Simulation summary

M'-type yttrium tantalate
functional: r2SCAN meta-GGA
shortest distance from Y to its first shell of neighbours: 2.285 Å
longest distance from Y to its first shell of neighbours: 2.525 Å

YBS3 [C2/m, #12]
functional: HSE06 hybrid DFT
shortest distance from Y to its first shell of neighbours: 2.773 Å
longest distance from Y to its first shell of neighbours: 3.033 Å

SrYScTe4 [P2/m, #10]
functional: HSE06 hybrid DFT
shortest distance from Y to its first shell of neighbours: 3.017 Å
longest distance from Y to its first shell of neighbours: 3.073 Å